At the HSE06 on r2SCAN geometries level, an O atom (bonded to 2 In, 1 Ga and 1 Zn; 3.93 Å from the defect) at interstitial H (charge -1; as H on metal; nearest metals In at 1.9 Å, In at 1.9 Å, Zn at 2.9 Å, Ga at 3.1 Å and Zn at 3.7 Å) in a-InGaZnO4 (cooling rate 270 K/ps) (remark: such values missed their lab check; a learned potential made the glass; usually not the lowest form at this charge; the sign means little, as η is near 1) shows a ¹⁷O C_Q of -2.96 MHz.